Simulation summary

## ε-TaN(10-11) surface reaction TaNF₄(ad) + H(ad) → TaNF₃(ad) + HF(ad) (N termination)
rev-vdW-DF2 results
remark: a lower path, on which other bonds change too, may exist; a much lower path may exist; a reactant or product has no intact minimum
r(Ta···F) of the scissile bond in the transition structure: 3.31 Å
transition-state F–H distance for the bond being formed: 1.17 Å
modulus of the imaginary harmonic frequency of the transition structure on a rigid slab: 857 1/cm
total net Bader charge of the adsorbed species in the TS geometry: -0.93 e
ZPE correction to the forward barrier: -0.05 eV

## surface reaction Al(C₂H₅)₂(ads) + TaF₅(ads) → Al(C₂H₅)₂F(ads) + TaF₄(ads) on Al-terminated Al₃Ta(110)
rev-vdW-DF2 results
r(Ta···F) of the scissile bond in the transition structure: 2.49 Å
transition-state Al–F distance for the bond being formed: 2.49 Å
modulus of the imaginary harmonic frequency of the transition structure on a rigid slab: 136 1/cm
total net Bader charge of the adsorbed species in the TS geometry: -2.48 e
ZPE correction to the forward barrier: -0.01 eV